Calculations on GeSi$_{3}$O$_{8}$ [Pmmm] ((001) in-plane biaxial strain of +2.4%) with LDA yield a theoretical minimum vertical band gap of 3.264 eV.

With MACE-MPA-0 (machine-learned potential), we obtain for CaPbZr2O6 [Pmm2] a volume of 15 Å³ per atom.

Calculations on a sheet of MoTe2 (+2.4% biaxial strain in its plane) with rSCAN (remark: without LO-TO splitting) yield a highest-frequency Γ mode without LO–TO splitting of 289 cm-1.

Calculations on Ti$_{2}$Cl$_{3}$I$_{3}$ [Pm] (uniaxial strain ∥ [010]: +0.75%) with vdW-DF-cx yield a magnetic moment per atom of 0.0 μB per atom.

With SevenNet-0 (machine-learned potential), we obtain for YIn7N8 [Cmmm] an E$_{form}$ of 0.0 eV atom⁻¹.

Calculations on TiPt3Si4 [Pm] (at 1.5 GPa) with GGA-PBE yield an electronic DOS in a window of about ±0.2 eV centered on the Fermi energy of 0.569 states/eV per atom.

Calculations on yttrium chromate(V) (YCrO$_{4}$) [I4$_{1}$/a] ((001) in-plane biaxial strain of +1%) with PW91 yield a magnetic moment per atom of 0.2 μB per atom.

With r²SCAN, we obtain for Ga$_{4}$Al$_{4}$P$_{3}$As$_{5}$ [Pm] (uniaxial strain ∥ [010]: +0.8%) a theoretical minimum vertical band gap of 1.427 eV.

Calculations on Al$_{3}$Ga$_{2}$N$_{3}$Sb$_{2}$ [R3m] with LDA yield an E$_{form}$ of -0.6 eV atom⁻¹.

With GGA-PBEsol, we obtain for CuHfTiSb$_{3}$ [Pmm2] an electronic DOS in a window of about ±0.2 eV centered on the Fermi energy of 0.654 states/eV per atom.

With SevenNet-l3i5 (machine-learned potential), we obtain for CrWN$_{2}$ [P$\bar{3}$m1] (uniaxial strain ∥ [0001]: +2%) a strain-induced change in total energy of 11.38 meV/atom and a uniaxial stress (+ tensile, − compressive) of 20.42 GPa.

Calculations on Y$_{2}$PtZn [P4/mmm] with GGA-PBE yield a stiffness matrix element C13 of 54.30 GPa, a stiffness matrix element C33 of 107.9 GPa, a stiffness matrix element C44 of 37.51 GPa, a VRH Poisson's ratio of 0.299, a longitudinal wave velocity of the polycrystalline aggregate of 3.934 km/s and a polycrystalline transverse sound velocity of 2.108 km/s.

Calculations on TaCuAl [Amm2] (at p = 6 GPa) with EAM (force field) yield a volume of 15 Å³ per atom.

With rev-vdW-DF2, we obtain for La$_{2}$CoNi [R3m] (at p = 2 GPa) a volume of 24 Å³ per atom.

Calculations on CdHgZn$_{2}$S$_{4}$ [P3m1] with r²SCAN yield an orientationally averaged effective hole mass (harmonic average) of 0.399 mₑ.

Calculations on MnCoF$_{4}$ [P$\bar{4}$m2] with r²SCAN yield a magnetic moment per atom of 0.0 μB per atom.

Calculations on KLiH2Te2 [Pm] (+1.6% uniaxial strain along [001], other dimensions held) with GGA-PBE yield a theoretical bandgap of 2.3 eV.

Calculations on MnS2 [Pnnm] with GGA-PBEsol (remark: not the ground state) yield a maximum atom-resolved spin moment of 0.921 μ_B. Experiment gives MnS2 (pyrite, Pa-3) an ordered moment of 5 μB (for Mn).

With rev-vdW-DF2, we obtain for 3R-gallium(II) selenide a softest optical mode frequency at q = 0 (negative if unstable) of 53.50 cm-1.

Calculations on ScAlN$_{2}$ [C2/m] with r²SCAN yield a theoretical bandgap of 1.9 eV.

Calculations on Ge2Ga2Te5 [P-3m1] with rVV10 (remark: doubtful: the cell is unstable against strain in DFT) yield a stiffness matrix element C11 of 31.95 GPa, a stiffness matrix element C12 of 59.02 GPa, a stiffness matrix element C13 of 26.45 GPa, a stiffness matrix element C33 of 43.16 GPa and a stiffness matrix element C44 of -29.09 GPa.

With GFN1-xTB (tight binding), we obtain for 2H-tungsten diselenide a softest optical mode frequency at q = 0 (negative if unstable) of 23.65 cm-1.

Calculations on Ge$_{5}$Se$_{4}$Te [C2/m] (at p = 1 GPa) with r²SCAN yield a volume of 23 Å³ per atom.

Calculations on NaCaIn$_{3}$P$_{4}$ [P$\bar{4}$3m] (lattice fixed to that of NaSrIn$_{3}$P$_{4}$) with GGA-PBE (remark: without LO-TO splitting) yield a highest-frequency Γ mode without LO–TO splitting of 326 cm-1.

Calculations on TaNbS$_{2}$Se$_{2}$ [P3m1] with LDA (remark: doubtful: it includes the strain energy of another functional's geometry) yield an E$_{form}$ of -1.1 eV atom⁻¹.

Calculations on WMoS$_{4}$ [Pm] with LDA yield a volume of 17 Å³ per atom.

Calculations on WVO$_{4}$ [P2$_{1}$/c] ((010) in-plane biaxial strain of +0.8%) with GGA-PBE yield a volume of 11 Å³ per atom.

Calculations on Mg$_{3}$ZnO$_{4}$ [Pm$\bar{3}$m] with LDA+U yield a theoretical bandgap of 2.2 eV.

Calculations on TiPN$_{3}$ [Amm2] with PET-MAD-S 1.6 (machine-learned potential) yield a volume of 13 Å³ per atom.

Calculations on IrCo$_{2}$ [P$\bar{3}$m1] with MACE-MPA-0 (machine-learned potential) (remark: not the ground state) yield a softest optical mode frequency at q = 0 (negative if unstable) of 96.12 cm-1.

Calculations on HfPtSi [F$\bar{4}$3m] ((110) in-plane biaxial strain of +2%) with PBE0@PBE yield a theoretical minimum vertical band gap of 2.994 eV.

Calculations on Be$_{8}$VZn$_{4}$ [I4/mmm] with GGA-PBE yield a maximum atom-resolved spin moment of 0.000 μ_B.